DFT results

Al4TeSe2S (space group P3m1) (on the lattice of Ga4TeSe2S) was studied in HSEsol, where its calculated minimum direct band gap equals 2.137 eV.
4H hexagonal Ag (started as P63/mmc) was studied in DFT (r2SCAN) (remark: doubtful), where its average v_F equals 14.40 10⁵ m/s.
Within HSE06@PBE, BiTlBr₄ (space group Cmmm, orthorhombic) is found to have a calculated band gap E_g of 1.84 eV.
ZrFe₃K₂F₁₂ (space group R-3m, rhombohedral) was studied in PBE+U, where its lattice parameter a equals 7.454 angstrom and its c equals 19.92 angstrom.